DFT results

BiTaO4(010) on an AgInSe2(101) substrate / r²SCAN+rVV10 / work of separation: 0.413 J/m² / shortest distance across: 2.24 Å / interface dipole: -1.28 eV
NaH(100) on an InSb(110) substrate / r²SCAN+rVV10 / work of separation: 0.342 J/m² / shortest distance across: 1.91 Å / interface dipole: -1.77 eV
stack with a mixed oxide of lutetium (75%) and tungsten (25%) between amorphous SiO2 and amorphous HfO2 / r²SCAN (remark: a learned potential made the glass) / added thickness: 2.90 Å / energy per cation from its crystalline oxide: 0.099 eV
Ba3W2O9(01-12) on a Rb2PbCl6(110) substrate / r²SCAN+rVV10 / work of separation: 0.193 J/m² / shortest distance across: 2.86 Å / interface dipole: 0.313 eV
Lu2O3(110) covered by VN(100) / r²SCAN+rVV10 with HSE06 band edges (remark: this method failed a lab check: a barrier's change between two metals on one substrate) / electron barrier: 2.19 eV / hole barrier: 3.53 eV
Ti3C2 MXene [P63/mmc, hexagonal] / r²SCAN / energy of formation: -0.82 eV per atom
calcium-ferrite-type CaGa2O4 [Pnma] / HSE06 / least vertical distance from the electrons' band to the next, near its edge, in HSE06, up to 5 eV: 1.36 eV
Fm-3m Ni(110) on Pm-3m CsCl(110), fit 2 / r²SCAN+rVV10 (remark: this method failed a lab check: work of separation) / work of separation: 0.621 J/m²
NdGaO3(110)/ZnO(10-10) interface / r²SCAN+rVV10 with HSE06 band edges (remark: 4f levels left out) / valence offset (film less substrate): -0.846 eV / conduction offset (film less substrate): 2.31 eV
cubic GeTe(100) covered by ZrNi3(10-10) / r²SCAN+rVV10 with HSE06 band edges (remark: this method failed a lab check: a barrier's change between two metals on one substrate) / electron barrier: 0.396 eV / hole barrier: -0.115 eV
AcH2(111) on an ErMg(110) substrate / r²SCAN+rVV10 / work of separation: 1.37 J/m² / shortest distance across: 2.26 Å / contact potential: -1.59 eV
β-Al1.25Ga0.75O3/β-Al0.5Ga1.5O3 on β-Al1.5Ga0.5O3(−201) / a dielectric-dependent hybrid + spin-orbit coupling / electron barrier from the first layer into the second: -0.758 eV / calculated first layer's gap: 6.75 eV / calculated second layer's gap: 5.75 eV
InHf3N2 [P63/mmc, hexagonal] / r²SCAN / volume: 14.9 Å³ per atom
Fm-3m CaF2(111) on F-43m ZnS(111)A, fit 2 / r²SCAN+rVV10 / work of separation: 0.692 J/m² / shortest distance across: 2.15 Å / interface dipole: -0.810 eV
Cu3NbSe4(100)/Ge(100) interface / r²SCAN+rVV10 with HSE06 band edges / valence offset (film less substrate): -0.967 eV / conduction offset (film less substrate): 0.511 eV
F-43m BeSe(110) on R-3m Bi2Te2Se(0001) / r²SCAN+rVV10 / work of separation: 0.229 J/m² / shortest distance across: 3.63 Å / interface dipole: 0.0909 eV